Q: What does transition-state theory on ωB97M-V//r2SCAN+rVV10 give for the reaction OH* + Si(nBu)(OH)3 → C4H11O3Si* + H2O (Si(nBu)(OH)3 = butyltrihydroxysilane) on amorphous SiO₂ with 4.1×10¹⁴ OH/cm² (1.45 nm² periodic slab, gas held at 10 Pa) (remark: r2SCAN+rVV10 missed its lab check on sticking probabilities; one patch of a glass that a learned potential made; the adsorbed and transition states count from slightly different forms of the surface; the reference surface relaxed to a lower form; the slab has a lower form; with estimated vibrations)?
A: The log10 of the net rate per site in s⁻¹ at 150 °C, ignoring competing reactions is -3.9, the log10 of the net rate per site in s⁻¹ at 250 °C, ignoring competing reactions is -3.6, the log10 of the net rate per site in s⁻¹ at 350 °C, ignoring competing reactions is -3.5 and the log10 of the net rate per site in s⁻¹ at 450 °C, ignoring competing reactions is -3.4.

Task: estimate the transition-state theory on optB88-vdW//r2SCAN+rVV10 result for the reaction Mo(MeCp)(CO)2(NO) → Mo(MeCp)(CO)(NO)* + CO (Mo(MeCp)(CO)2(NO) = dicarbonyl(methylcyclopentadienyl)(nitrosyl)molybdenum) at a full inhibitor layer of bis(dimethylamino)dimethylsilane (bound by SiMe2(NMe2)2 + H* → SiC4H12N* + C2H7N; 1.8 per nm²), less one molecule per cell, on amorphous Al₂O₃ with 7.2×10¹⁴ OH/cm² (1.11 nm² periodic slab, gas held at 10 Pa) (remark: not checked against measurements; an unconfirmed saddle; one patch of a glass that a learned potential made; the slab has a lower form; with estimated vibrations).
Answer: log10 of the net rate per site in s⁻¹ at 150 °C, ignoring competing reactions -4.2, log10 of the net rate per site in s⁻¹ at 250 °C, ignoring competing reactions -3.8 and log10 of the net rate per site in s⁻¹ at 350 °C, ignoring competing reactions -3.5

Task: estimate the transition-state theory on r2SCAN+rVV10 result for the reaction HfCp2Me2 → Hf(C5H5)2Me* + Me* (HfCp2Me2 = bis(cyclopentadienyl)dimethylhafnium) at a full inhibitor layer of (dimethylamino)trimethylsilane (bound by SiMe3(NMe2) → SiC5H14N* + ½ H2; 2.0 per nm²), less one molecule per cell, on clean (110) surface of tungsten (1.48 nm² periodic slab, gas held at 10 Pa) (remark: not checked against measurements; the product can fall back, so it assumes a further step that takes 1 s; with estimated vibrations).
Answer: log10 of the net rate per site in s⁻¹ at 150 °C, ignoring competing reactions 4.1, log10 of the net rate per site in s⁻¹ at 250 °C, ignoring competing reactions 4.1 and log10 of the net rate per site in s⁻¹ at 350 °C, ignoring competing reactions 3.4

Task: estimate the transition-state theory on r2SCAN+rVV10 result for the reaction N-H* + Hf(NO3)4 → N-Hf(NO3)3* + HNO3 at a full inhibitor layer of acetic acid (bound by AcOH + NH2* → C2H3O2* + NH3; 4.3 per nm²) on non-crystalline Si₃N₄ with 4.3 surface NH₂ and 4.3 surface NH per square nanometer (1.16 nm² periodic slab, gas held at 10 Pa) (remark: not checked against measurements; from a constrained structure, not a true saddle; its edge-sharing tetrahedra may be unusually reactive; one patch of a glass that a learned potential made; the slab has a lower form; with estimated vibrations).
Answer: log10 of the net rate per site in s⁻¹ at 150 °C, ignoring competing reactions -8.4, log10 of the net rate per site in s⁻¹ at 250 °C, ignoring competing reactions -7.5 and log10 of the net rate per site in s⁻¹ at 350 °C, ignoring competing reactions -6.8

Q: What does transition-state theory on optB88-vdW//r2SCAN+rVV10 give for the reaction Hf(MeCp)2Me(OMe) → C14H19HfO* + H* (by C-H scission; Hf(MeCp)2Me(OMe) = methoxo(methyl)bis(methylcyclopentadienyl)hafnium) at a full inhibitor layer of butanethiol (bound by BuSH → C4H9S* + ½ H2; 5.7 per nm²), less one molecule per cell, on clean (0001) surface of ruthenium (1.57 nm² periodic slab, gas held at 10 Pa) (remark: not checked against measurements; an unconfirmed saddle; assumes that the H is carried off; with estimated vibrations)?
A: The log10 of the net rate per site in s⁻¹ at 150 °C, ignoring competing reactions is -16.2, the log10 of the net rate per site in s⁻¹ at 250 °C, ignoring competing reactions is -14.0 and the log10 of the net rate per site in s⁻¹ at 350 °C, ignoring competing reactions is -12.4.

Task: estimate the transition-state theory on optB88-vdW//r2SCAN+rVV10 result for the reaction Hf(NMe2)4 → C8H23HfN4* + H* (by C-H scission; Hf(NMe2)4 = tetrakis(dimethylamido)hafnium) at a full inhibitor layer of iodoethane (bound by EtI → C2H5* + I*; 2.7 per nm²), less one molecule per cell, on clean (111) surface of copper (1.48 nm² periodic slab, gas held at 10 Pa) (remark: not checked against measurements; an unconfirmed saddle; assumes that the H is carried off; with estimated vibrations).
Answer: log10 of the net rate per site in s⁻¹ at 150 °C, ignoring competing reactions -1.0, log10 of the net rate per site in s⁻¹ at 250 °C, ignoring competing reactions -1.8 and log10 of the net rate per site in s⁻¹ at 350 °C, ignoring competing reactions -2.4

Q: What does transition-state theory on optB88-vdW//r2SCAN+rVV10 give for the reaction O-[C5H13O2Si]* + Hf(OtBu)4 → O-Hf(OtBu)3* + [C5H13O2Si]OtBu* (Hf(OtBu)4 = tetrakis(tert-butoxo)hafnium) at a full inhibitor layer of trimethoxy(propyl)silane (bound by Si(nPr)(OMe)3 + H* → SiC5H13O2* + CH4O; 2.5 per nm²), less one molecule per cell, on amorphous HfO₂ with 6.7×10¹⁴ OH/cm² (1.19 nm² periodic slab, gas held at 10 Pa) (remark: not checked against measurements; an unconfirmed saddle; crowded by its periodic images; one patch of a glass that a learned potential made; the product can fall back, so it assumes a further step that takes 1 s; with estimated vibrations)?
A: The log10 of the net rate per site in s⁻¹ at 150 °C, ignoring competing reactions is -24.9, the log10 of the net rate per site in s⁻¹ at 250 °C, ignoring competing reactions is -23.5 and the log10 of the net rate per site in s⁻¹ at 350 °C, ignoring competing reactions is -23.2.

Task: estimate the transition-state theory on HSE06-D3(BJ)//r2SCAN+rVV10 result for the reaction O-H* + Si(nPr)(OMe)3 → O-Si(nPr)(OMe)2* + MeOH (Si(nPr)(OMe)3 = trimethoxy(propyl)silane) on amorphous TiO₂ with 4.1×10¹⁴ OH/cm² (1.46 nm² periodic slab, gas held at 10 Pa) (remark: r2SCAN+rVV10 missed its lab check on sticking probabilities; one patch of a glass that a learned potential made; the saddle covers only part of the step; the saddle may be that of another motion; with estimated vibrations).
Answer: log10 of the net rate per site in s⁻¹ at 150 °C, ignoring competing reactions 3.3, log10 of the net rate per site in s⁻¹ at 250 °C, ignoring competing reactions 2.0, log10 of the net rate per site in s⁻¹ at 350 °C, ignoring competing reactions 0.8 and log10 of the net rate per site in s⁻¹ at 450 °C, ignoring competing reactions -0.1

Q: What does transition-state theory on r2SCAN+rVV10 give for the reaction Mo(PhEt)2 → C16H19Mo* + H* (by C-H scission, on the surface's metal atoms; Mo(PhEt)2 = bis(ethylbenzene)molybdenum) at a full inhibitor layer of bis(dimethylamino)dimethylsilane (bound by SiMe2(NMe2)2 → SiC4H12N* + C2H6N*; 1.1 per nm²), less one molecule per cell, on clean TiN (100) facet (1.78 nm² periodic slab, gas held at 10 Pa) (remark: not checked against measurements; a structure isn't fully relaxed; from a constrained structure, not a true saddle; with estimated vibrations)?
A: The log10 of the net rate per site in s⁻¹ at 150 °C, ignoring competing reactions is -2.3, the log10 of the net rate per site in s⁻¹ at 250 °C, ignoring competing reactions is -2.2 and the log10 of the net rate per site in s⁻¹ at 350 °C, ignoring competing reactions is -2.1.